{"compound": "Ga1 N2 Y1", "space_group": "No. 122", "method": "PET-OMAD-S (machine-learned potential)", "remark": "doubtful: the cell is unstable against strain in DFT", "elastic constant C11 [GPa]": 359.6, "elastic constant C12 [GPa]": 107.2, "elastic constant C13 [GPa]": 103.3, "elastic constant C33 [GPa]": 99.35, "elastic constant C44 [GPa]": 68.55}
{"compound": "As1 B2 Sb1", "space_group": "No. 115", "system": "+2.4% equibiaxial strain in (001)", "method": "LAK", "remark": "without LO-TO splitting", "highest zone-center phonon [cm⁻¹]": 650}
{"compound": "half-Heusler MgCuBi", "space_group": "F-43m", "experiment": "a = 6.26 Å", "method": "GGA-PBEsol", "density [g/cm³]": 7.748, "mean distance to the nearest neighbour [Å]": 2.744, "lattice constant a [Å]": 6.337, "mean distance from the Bi site to its 4 nearest neighbours [Å]": 2.744}
{"compound": "Al1 Cu1 Pt2", "space_group": "No. 119", "method": "GGA-PBEsol", "density [g/cm³]": 14.40, "mean distance to the nearest neighbour [Å]": 2.647, "lattice constant a [Å]": 3.743, "lattice constant c [Å]": 7.911, "mean distance from the Pt site to its 12 nearest neighbours [Å]": 2.698}